Al₉Co₂Eu (P6/mmm) by r2SCAN => mean imaginary part of the interband dielectric function from 800 to 2500 nm 22
AgSrTeI (R3̄m) by r²SCAN+rVV10 => mean Ag Bader volume 23.4 Å3, mean Sr Bader volume 20.1 Å3, mean Te Bader volume 39.4 Å3, mean I Bader volume 55.3 Å3
Co₆MoNb (P6̄m2) by r2SCAN => Mo quadrupolar coupling constant CQ (absolute value) 1.14 MHz, highest nuclear quadrupole resonance frequency of molybdenum 0.342 MHz
FeMn₃W₂ (R3̄m) by r2SCAN => Bader partial charge averaged over W sites 0.15 e, Bader partial charge averaged over Mn sites 0.01 e, Bader partial charge averaged over Fe sites -0.32 e
Y₃CaSb₄ (P2/c) by r²SCAN+rVV10 => Bader partial charge averaged over Ca sites 1.40 e, Bader partial charge averaged over Y sites 1.74 e, Bader partial charge averaged over Sb sites -1.65 e
Pd2Cu (I4/mmm) by r2SCAN => volume-normalised absorption cross-section of a small spherical particle in water over 400–700 nm 19 μm²/μm³, volume-normalised absorption cross-section of a small spherical particle in water over 700–1350 nm 3.8 μm²/μm³
LaCaNS (R3m) by r2SCAN => mean Ca Bader volume 13.2 Å3, mean La Bader volume 20.5 Å3, mean N Bader volume 19.9 Å3, mean S Bader volume 29.4 Å3
Ta2V3Ge (R-3m) by r2SCAN => mean imaginary part of the interband dielectric function from 800 to 2500 nm 50
NaCl-type PaC by r2SCAN => ε2 at 0.5 eV excluding the intraband (Drude) term 0.17, ε2 at 0.75 eV excluding the intraband (Drude) term 0.34, ε2 at 1 eV excluding the intraband (Drude) term 2.8, ε2 at 1.25 eV excluding the intraband (Drude) term 14, ε2 at 1.5 eV excluding the intraband (Drude) term 17, ε2 at 2 eV excluding the intraband (Drude) term 9.4
AlGa₂Sc₅ (I4/mcm) by r2SCAN (remark: metallic, and in good metals electrons carry most of the heat) => B/G ratio 1.57, longitudinal sound velocity vL 5.97 km/s, vt 3.50 km/s, mean sound speed 3.88 km/s, characteristic Debye temperature Θ 417 K, minimum lattice thermal conductivity κ_min 0.94 W m⁻¹ K⁻¹
Sn₂CoLa₆ (Fm3̄m) by r2SCAN => spectral position of the reflectivity minimum 530 nm, reflectance R(λ_dip) 43 %
CdBaAsF (P4/nmm) by r2SCAN => Bader partial charge averaged over Ba sites 1.57 e, Bader partial charge averaged over Cd sites 0.43 e, Bader partial charge averaged over As sites -1.14 e, Bader partial charge averaged over F sites -0.86 e
SeF (P1) by HSE06 => calculated energy band gap 2.45 eV
AlCsCl₄ (Pnma) by HSE06 => calculated energy band gap 6.98 eV
Y₃Fe₄CmO₁₂ (Pm) by r²SCAN+U => effective valence band density of states (300 K) 2.8e+20 per cm³, ΔE to next VB (same spin) 0.02 eV, energy distance to the opposite-spin VBM 0.19 eV
Ga₂HgI₂ (R3̄m) by r²SCAN+rVV10 => mercury 5d occupation number per atom 9.9, occupied Hg 5d band center relative to the valence band maximum -7.76 eV, gallium 4s occupation number per atom 1.8, occupied Ga 4s band center relative to the valence band maximum -5.25 eV, gallium 4p occupation number per atom 1.6, iodine 5p occupation number per atom 5.1
MoMnS₄ (Cmm2) by r²SCAN+rVV10 => pressure derivative of the band gap -14.0 meV/GPa, calculated band-gap deformation potential dE_g/d ln V 0.48 eV, calculated volume deformation potential of the minimum direct band gap -0.53 eV, logarithmic volume derivative of the magnetic moment 0.87, modulus of hydrostatic compression 34.6 GPa
ThCuLiSe₃ (Cmcm) by HSE06 => calculated energy band gap 2.13 eV
Sb2S6O21 (P-1) by r²SCAN+rVV10 => electron effective mass 3.50 m_0
Zn₃Au₆Ca (P1) by r2SCAN => Ca 3d projected DOS at the Fermi level (states/eV per Ca atom) 0.56, Au 5d projected DOS at the Fermi level (states/eV per Au atom) 0.11, Zn 3d projected DOS at the Fermi level (states/eV per Zn atom) 0.006
ZrDy₂Tl₂Se₆ (C2/m) by HSE06 (remark: 4f levels left out) => calculated minimum vertical gap between the valence and conduction bands 2.11 eV, calculated band gap in the presence of spin-orbit coupling 1.43 eV, calculated smallest direct gap including spin–orbit coupling (SOC) 2.04 eV
Au₂Rb₂TeSe (Amm2) by r²SCAN+rVV10 => electron effective mass 0.58 m_0
Nb₄Ta₄Ti₃ (C2/m) by r2SCAN => electronic density of states N(EF) with SO coupling 1.45 per eV per atom, cohesive energy per atom with spin-orbit coupling (SOC) 6.29 eV atom⁻¹
NpRb₆O₆ (R3̄) by r2SCAN => saturation magnetisation μ_0M_s 0.042 T